Calculated properties

ordered KGa0.5Al0.5Te2 (space group P4_2/mcm) by r2SCAN+rVV10 => largest Brillouin scattering figure of merit n⁷p²/ρv 1676 10⁻⁹ m² s/kg, orientation-averaged dn/dp 51.67 10⁻³ per GPa, maximum stress-optic coefficient 38.58 per TPa, maximum acousto-optical figure of merit n⁶p²/(ρv³) for longitudinal sound waves 84.35 10⁻¹⁵ s³/kg
rubidium zinc phosphate (space group P2_1) by r2SCAN+rVV10 => largest Brillouin scattering figure of merit n⁷p²/ρv 131 10⁻⁹ m² s/kg, orientation-averaged dn/dp 10.00 10⁻³ per GPa, maximum stress-optic coefficient 9.58 per TPa, maximum acousto-optical figure of merit n⁶p²/(ρv³) for longitudinal sound waves 7.16 10⁻¹⁵ s³/kg
InRhF6 (space group R-3) by r2SCAN+rVV10 => largest Brillouin scattering figure of merit n⁷p²/ρv 96.0 10⁻⁹ m² s/kg, orientation-averaged dn/dp 6.16 10⁻³ per GPa, maximum stress-optic coefficient 15.38 per TPa, maximum acousto-optical figure of merit n⁶p²/(ρv³) for longitudinal sound waves 4.55 10⁻¹⁵ s³/kg
TlBaScBr6 (space group P-1) by r2SCAN+rVV10 => largest Brillouin scattering figure of merit n⁷p²/ρv 898 10⁻⁹ m² s/kg, orientation-averaged dn/dp 54.25 10⁻³ per GPa, maximum acousto-optical figure of merit n⁶p²/(ρv³) for longitudinal sound waves 133.8 10⁻¹⁵ s³/kg
Tl4SrV2O8 (space group C2) by r2SCAN+rVV10 => largest Brillouin scattering figure of merit n⁷p²/ρv 1427.8 10⁻⁹ m² s/kg, orientation-averaged dn/dp 47.07 10⁻³ per GPa, maximum stress-optic coefficient 91.73 per TPa, maximum acousto-optical figure of merit n⁶p²/(ρv³) for longitudinal sound waves 235.9 10⁻¹⁵ s³/kg
PbY2Te4 (space group P2/m) by r2SCAN+rVV10 => largest Brillouin scattering figure of merit n⁷p²/ρv 2967.8 10⁻⁹ m² s/kg, orientation-averaged dn/dp 32.62 10⁻³ per GPa, maximum stress-optic coefficient 50.1 per TPa, maximum acousto-optical figure of merit n⁶p²/(ρv³) for longitudinal sound waves 97.58 10⁻¹⁵ s³/kg
Ba2NI (space group P6_3/mmc) by r2SCAN+rVV10 => largest Brillouin scattering figure of merit n⁷p²/ρv 583.4 10⁻⁹ m² s/kg, orientation-averaged dn/dp 19.37 10⁻³ per GPa, maximum stress-optic coefficient 56.3 per TPa, maximum acousto-optical figure of merit n⁶p²/(ρv³) for longitudinal sound waves 31.34 10⁻¹⁵ s³/kg
Li3Be2I7 (space group Cmce) by r2SCAN+rVV10 => largest Brillouin scattering figure of merit n⁷p²/ρv 732 10⁻⁹ m² s/kg, orientation-averaged dn/dp 65.06 10⁻³ per GPa, maximum stress-optic coefficient 16.09 per TPa, maximum acousto-optical figure of merit n⁶p²/(ρv³) for longitudinal sound waves 130.96 10⁻¹⁵ s³/kg
Cs2AgBi (space group Cmcm) by r2SCAN+rVV10 => largest Brillouin scattering figure of merit n⁷p²/ρv 2061 10⁻⁹ m² s/kg, orientation-averaged dn/dp 47.08 10⁻³ per GPa, maximum stress-optic coefficient 48.62 per TPa, maximum acousto-optical figure of merit n⁶p²/(ρv³) for longitudinal sound waves 211.68 10⁻¹⁵ s³/kg
Ca6N3H2I (space group P-3m1) by r2SCAN+rVV10 => largest Brillouin scattering figure of merit n⁷p²/ρv 313 10⁻⁹ m² s/kg, orientation-averaged dn/dp 9.22 10⁻³ per GPa, maximum stress-optic coefficient 5.87 per TPa, maximum acousto-optical figure of merit n⁶p²/(ρv³) for longitudinal sound waves 9.10 10⁻¹⁵ s³/kg
Na2LiAuTe2 (space group C2/c) by r2SCAN+rVV10 => largest Brillouin scattering figure of merit n⁷p²/ρv 3106.3 10⁻⁹ m² s/kg, orientation-averaged dn/dp 40.12 10⁻³ per GPa, maximum stress-optic coefficient 59 per TPa, maximum acousto-optical figure of merit n⁶p²/(ρv³) for longitudinal sound waves 160.98 10⁻¹⁵ s³/kg
calcium nitride fluoride (space group R-3m) by r2SCAN+rVV10 => largest Brillouin scattering figure of merit n⁷p²/ρv 229.8 10⁻⁹ m² s/kg, orientation-averaged dn/dp 3.53 10⁻³ per GPa, maximum stress-optic coefficient 6.7 per TPa, maximum acousto-optical figure of merit n⁶p²/(ρv³) for longitudinal sound waves 2.49 10⁻¹⁵ s³/kg
Ag5PSe4Cl2 (space group Amm2) by r2SCAN+rVV10 => largest Brillouin scattering figure of merit n⁷p²/ρv 1332.5 10⁻⁹ m² s/kg, orientation-averaged dn/dp 22.90 10⁻³ per GPa, maximum acousto-optical figure of merit n⁶p²/(ρv³) for longitudinal sound waves 60.2 10⁻¹⁵ s³/kg
RbMo2SbO8 (space group Cc) by r2SCAN+rVV10 => largest Brillouin scattering figure of merit n⁷p²/ρv 4534.2 10⁻⁹ m² s/kg, orientation-averaged dn/dp 56.01 10⁻³ per GPa, maximum stress-optic coefficient 22 per TPa, maximum acousto-optical figure of merit n⁶p²/(ρv³) for longitudinal sound waves 183.8 10⁻¹⁵ s³/kg
LaPSeS3 (space group I4_1cd) by r2SCAN+rVV10 => largest Brillouin scattering figure of merit n⁷p²/ρv 1378 10⁻⁹ m² s/kg, orientation-averaged dn/dp 28.96 10⁻³ per GPa, maximum stress-optic coefficient 20.6 per TPa, maximum acousto-optical figure of merit n⁶p²/(ρv³) for longitudinal sound waves 49.18 10⁻¹⁵ s³/kg
Ba3AsBr3 (space group Pm-3m) by r2SCAN+rVV10 => largest Brillouin scattering figure of merit n⁷p²/ρv 1408 10⁻⁹ m² s/kg, orientation-averaged dn/dp 32.51 10⁻³ per GPa, maximum stress-optic coefficient 51.96 per TPa, maximum acousto-optical figure of merit n⁶p²/(ρv³) for longitudinal sound waves 56.66 10⁻¹⁵ s³/kg
K2Zn2O3 (space group P2_1/c) by r2SCAN+rVV10 => largest Brillouin scattering figure of merit n⁷p²/ρv 13.9 10⁻⁹ m² s/kg, orientation-averaged dn/dp -2.30 10⁻³ per GPa, maximum stress-optic coefficient 13.5 per TPa, maximum acousto-optical figure of merit n⁶p²/(ρv³) for longitudinal sound waves 1.32 10⁻¹⁵ s³/kg
ordered Na2W0.5Mo1.5O7 (space group Cmc2_1) by r2SCAN+rVV10 => largest Brillouin scattering figure of merit n⁷p²/ρv 302.3 10⁻⁹ m² s/kg, orientation-averaged dn/dp 11.67 10⁻³ per GPa, maximum stress-optic coefficient 7.5 per TPa, maximum acousto-optical figure of merit n⁶p²/(ρv³) for longitudinal sound waves 8.78 10⁻¹⁵ s³/kg
orthorhombic barium hydride by r2SCAN+rVV10 => largest Brillouin scattering figure of merit n⁷p²/ρv 275 10⁻⁹ m² s/kg, orientation-averaged dn/dp 17.40 10⁻³ per GPa, maximum stress-optic coefficient 6.24 per TPa, maximum acousto-optical figure of merit n⁶p²/(ρv³) for longitudinal sound waves 12.65 10⁻¹⁵ s³/kg
lithium gallium hydride (space group Cmcm) by r2SCAN+rVV10 => largest Brillouin scattering figure of merit n⁷p²/ρv 424.5 10⁻⁹ m² s/kg, orientation-averaged dn/dp 33.68 10⁻³ per GPa, maximum stress-optic coefficient 4.41 per TPa, maximum acousto-optical figure of merit n⁶p²/(ρv³) for longitudinal sound waves 18.5 10⁻¹⁵ s³/kg
RbTl3(TeO3)2 (space group C2) by r2SCAN+rVV10 => largest Brillouin scattering figure of merit n⁷p²/ρv 883.9 10⁻⁹ m² s/kg, orientation-averaged dn/dp 58.27 10⁻³ per GPa, maximum stress-optic coefficient 32.3 per TPa, maximum acousto-optical figure of merit n⁶p²/(ρv³) for longitudinal sound waves 147.77 10⁻¹⁵ s³/kg
CsGaS2-mC16 by r2SCAN+rVV10 => largest Brillouin scattering figure of merit n⁷p²/ρv 726.9 10⁻⁹ m² s/kg, orientation-averaged dn/dp 44.80 10⁻³ per GPa, maximum acousto-optical figure of merit n⁶p²/(ρv³) for longitudinal sound waves 60.1 10⁻¹⁵ s³/kg
ordered Na0.5Li1.5ZnI4 (space group R-3m) by r2SCAN+rVV10 => largest Brillouin scattering figure of merit n⁷p²/ρv 405.2 10⁻⁹ m² s/kg, orientation-averaged dn/dp 27.56 10⁻³ per GPa, maximum stress-optic coefficient 25.5 per TPa, maximum acousto-optical figure of merit n⁶p²/(ρv³) for longitudinal sound waves 25.8 10⁻¹⁵ s³/kg
CsAgCdS2 (space group Cmme) by r2SCAN+rVV10 => largest Brillouin scattering figure of merit n⁷p²/ρv 927.5 10⁻⁹ m² s/kg, orientation-averaged dn/dp 34.44 10⁻³ per GPa, maximum stress-optic coefficient 21.85 per TPa, maximum acousto-optical figure of merit n⁶p²/(ρv³) for longitudinal sound waves 57.4 10⁻¹⁵ s³/kg
olivine-type sodium tetrachlorozincate by r2SCAN+rVV10 => largest Brillouin scattering figure of merit n⁷p²/ρv 141.8 10⁻⁹ m² s/kg, orientation-averaged dn/dp 19.38 10⁻³ per GPa, maximum stress-optic coefficient 3.8 per TPa, maximum acousto-optical figure of merit n⁶p²/(ρv³) for longitudinal sound waves 9.29 10⁻¹⁵ s³/kg